| formula | case | method | remark | average ion-clamped dielectric constant ε_∞ |
|---|---|---|---|---|
| cation-anion co-doped m-Hf₀.₅Zr₀.₅O₂ (P21/c), Sc on 3.12% of cation sites, H on 1.56% of anion sites | no applied stress, one SQS realization with cell contents Zr₁₆Hf₁₅ScO₆₃H | r²SCAN | not checked against measurements | 4.70 |
| Hf₀.₇₅Zr₀.₂₅O₂ (polar orthorhombic Pca2₁) doped with Ca on 3.12% of the cation sublattice and charge-balanced by vacancies on 1.56% of O sites | no applied stress, one SQS realization with cell contents Hf₂₃Zr₈CaO₆₃ | r2SCAN+rVV10 | not checked against measurements | 4.75 |
| P21/c monoclinic phase of ZrO₂ with Ho dopants at 6.25% of cation sites and charge-neutralizing O vacancies at 1.56% of sites | no applied stress, one SQS realization with cell contents Zr₃₀Ho₂O₆₃ | LDA | not checked against measurements | 5.19 |
| Hf₀.₅Zr₀.₅O₂ (polar orthorhombic Pca2₁) doped with Pr on 6.25% of the cation sublattice and charge-balanced by vacancies on 1.56% of O sites | no applied stress, one SQS realization with cell contents Hf₁₅Zr₁₅Pr₂O₆₃ | r²SCAN | not checked against measurements | 4.83 |
| gallium and phosphorus co-doped Hf₀.₅Zr₀.₅O₂, monoclinic P21/c polymorph, 3.12% and 3.12% of cation sites respectively | no applied stress, one SQS realization with cell contents Hf₁₅Zr₁₅GaPO₆₄ | r2SCAN+rVV10 | not checked against measurements | 4.63 |
| Al,Gd-codoped polar orthorhombic (Pca2_1) Hf₀.₅Zr₀.₅O₂ with Al on 3.12% and Gd on 3.12% of the cation sites and compensating vacancies on 1.56% of the O sites | no applied stress, one SQS realization with cell contents Hf₁₅Zr₁₅AlGdO₆₃ | LDA | not checked against measurements | 5.22 |
| monoclinic (P21/c) HfO2 with La on 6.25% of the cation sites and V on 6.25% of the cation sites | stress-free, one quasi-random Hf28La2V2O64 cell | LDA | not checked against measurements | 5.28 |
| ZrO₂ in the tetragonal P42/nmc phase with 1.56% anion-site C substitution and compensating vacancies on 1.56% of the O sites | no external stress, supercell composition Zr₃₂CO₆₂ | LDA | not checked against measurements | 5.76 |
| Si,Sn-codoped polar orthorhombic HfO₂ (Pca2₁) with 6.25% Si and 6.25% Sn on the cation sites | no applied stress, one SQS realization with cell contents Hf₂₈Si₂Sn₂O₆₄ | GGA-PBEsol | not checked against measurements; the polar phase is strongly distorted | 4.99 |
| tetragonal polymorph of Hf₀.₅Zr₀.₅O₂ (P42/nmc) with 6.25% of its cation sites taken by Mg and 12.5% by Nb | no applied stress, one SQS realization with cell contents Hf₁₃Zr₁₃Nb₄Mg₂O₆₄ | r²SCAN | not checked against measurements; the tetragonal cell is distorted, and is tetragonal only on average | 4.96 |
| tetragonal P42/nmc phase of ZrO₂ in which cerium replaces 12.5% of the cations and fills consecutive cation planes normal to the polar phase's a axis one at a time | no external stress, supercell composition Zr₂₈Ce₄O₆₄ | HSE | not checked against measurements | 4.86 |
| tetragonal polymorph of ZrO₂ (P42/nmc) with 6.25% of its cation sites taken by Sr and 12.5% by Ta | no applied stress, one SQS realization with cell contents Zr₂₆Ta₄Sr₂O₆₄ | GGA-PBEsol | not checked against measurements; the tetragonal cell is distorted, and is tetragonal only on average; the atoms moved further after the cell was relaxed, which leaves some stress | 5.43 |
| monoclinic (P21/c) HfO2 with N on 1.56% of the anion sites and H on 1.56% of the anion sites | stress-free, Hf32O62NH cell | GGA-PBEsol | not checked against measurements | 5.01 |